First-principles data

According to r2SCAN-L, LuCoPb (P63/mmc) has a mean density of states in a window of roughly ±0.2 eV centred on EF of 0.654 states/eV per atom. At the GGA-PBEsol level, ordered Mg0.75Cd0.25F2 (Cmmm) (biaxial ε∥ = -1.5%, (100) plane) shows a longest Mg bond length in the first coordination shell of 2.008 Å and a strain perpendicular to the (100) plane of 0.794 %. According to rVV10, TaPt3S3Se5 (P3m1) has an E_f of -0.46 eV atom⁻¹. At the HSE level, NaNi2Ga (P63/mmc) shows a volume per atom of 18.1 Å3/atom.